Computed values

r2SCAN-D4//ωB97X-D3(BJ) gives gaseous TiO(OH) (name: hydroxooxotitanium) (remark: not checked against measurements; a ground state's spin is unsure; not a one-electron transition, so may not be a spectrum's first strong band) a vertical electron detachment energy of the anion of 1.19 eV.

PBE0-D3(BJ)//ωB97X-D3(BJ) gives gaseous WS3 (name: tungsten trisulfide) (remark: not checked against measurements; lacks the spin-orbit correction) a vertical electron detachment energy of the anion of 4.19 eV.

B2GP-PLYP-D3(BJ)//ωB97X-D3(BJ) gives gaseous Ni(iPr-amd) (name: (N,N'-diisopropylacetamidinato)nickel) (remark: not checked against measurements; lacks the spin-orbit correction; an electronic state is unsure; not a one-electron transition, so may not be a spectrum's first strong band) a vertical detachment energy of the rearranged anion of 1.40 eV.

ωB97M-V//ωB97X-D3(BJ) predicts that gaseous SiF4(PMe3) (name: tetrafluoro(trimethylphosphine)silicon) (remark: not checked against measurements; the ion is at best metastable) has a vertical detachment energy (VDE) of the anion as a loosely bound fragment complex of 2.48 eV.

B2GP-PLYP-D3(BJ)//ωB97X-D3(BJ) predicts that gaseous ZrCl2I (name: dichloroiodozirconium) (remark: not checked against measurements; a ground state's spin is unsure; probably a little low, as the bonds to iodine come out too short) has a vertical electron detachment energy of the anion of 1.67 eV.

CCSD(T)//ωB97X-D3(BJ) predicts that gaseous TaS (name: tantalum monosulfide) (remark: not checked against measurements; includes a large, rough spin-orbit shift) has a vertical electron detachment energy of the anion of 1.26 eV.

ωB97M-V//ωB97X-D3(BJ) gives gaseous RhCp(PF3) (name: (cyclopentadienyl)(trifluorophosphine)rhodium) (remark: not checked against measurements) a vertical electron detachment energy of the anion of 2.27 eV.

CCSD(T)//ωB97X-D3(BJ) gives gaseous TiCl(NH3) (name: amminechlorotitanium) (remark: not checked against measurements) a vertical electron detachment energy of the anion of 0.79 eV.

r2SCAN-D4//ωB97X-D3(BJ) predicts that gaseous AlMe2(Me-amd) (name: (N,N'-dimethylacetamidinato)dimethylaluminium) (remark: not checked against measurements; the ion is at best metastable) has a vertical electron detachment energy of the anion of 0.50 eV.

B2GP-PLYP-D3(BJ)//ωB97X-D3(BJ) gives gaseous HfF4(thf) (name: tetrafluoro(tetrahydrofuran)hafnium) (remark: not checked against measurements; the ion is at best metastable) a vertical electron detachment energy of the anion of 1.71 eV.

CCSD(T)//ωB97X-D3(BJ) gives gaseous GaMe2I (name: iododimethylgallium) (remark: not checked against measurements; probably a little low, as the bonds to iodine come out too short) a vertical electron detachment energy of the anion of 1.63 eV.

PBE0-D3(BJ)//ωB97X-D3(BJ) gives gaseous BCl2(OiPr) (name: dichloro(isopropoxy)borane) (remark: not checked against measurements; the ion is at best metastable) a vertical electron detachment energy of the anion of 1.31 eV.